First-principles data

With r²SCAN, we obtain for an O atom (of a hydroxyl; neighbours Zn at 1.98 Å (which has 4 O), Zn at 2.03 Å (4 O), In at 2.31 Å (4 O); H at 1.000 Å; 1.0 Å from the defect) at interstitial H (charge -1; as a hydroxyl; nearest metals Zn at 2.5 Å, Ga at 2.6 Å, Zn at 2.6 Å, Ga at 2.8 Å and In at 2.8 Å) in amorphous InGaZnO4 (cooled at 270 K/ps) (remark: not checked against measurements; a learned potential made the glass; it may ionize in a larger cell; metals trap two of the electrons, and in HSE06 such forms are almost never as stable as charge +1; without the cell's charged background, about 0.2 eV higher per unit of positive charge; with the core hole its sign may differ) an O 1s binding energy shift in the initial-state approximation, relative to the O mean in the pristine film of 0.55 eV and an initial-state oxygen 1s core-electron binding energy minus that of the same atom without the defect of 0.83 eV.
With ωB97M-V//r2SCAN+rVV10, we obtain for the etch step (*O)3Si(OH) + HF(g) → (*O)3SiF + H2O(g) (HF replacing OH, with a neighbouring group of the surface as the proton's relay) on a-SiO2 surface, OH coverage 4.1 nm⁻² (at a site where one Si atom starts bonded to O at 1.60, O at 1.63, O at 1.64, O at 1.64 Å, 1.45 nm² cell) (remark: r2SCAN+rVV10 missed its lab check on barriers; one patch of a glass that a learned potential made; one site of one small amorphous model; the surface is metastable, as it has a lower form) an energy barrier from the adsorbed state of 1.49 eV, an ETS − E_separated reactants of 0.95 eV and a backward barrier from the adsorbed product state of 1.52 eV.